We ran r²SCAN on Rb3CuO2 (space group P21/c) (at 300 K) and found that its frequency below which heat is carried (50%) is 25 cm-1 and its frequency below which heat is carried (90%) is 92 cm-1.

We ran HSE06 + SOC on n-type carriers in trisodium arsenide (space group No. 194) and found that its Seebeck coefficient at 600 K (doping 1e+18 per cm³) is -289 μV/K and its Seebeck coefficient at 600 K (doping 1e+19 per cm³) is -123 μV/K.